r²SCAN run on Nd2Pt4Al3 (Cmce) finished: electrical resistivity at 300 K = 81 uOhm cm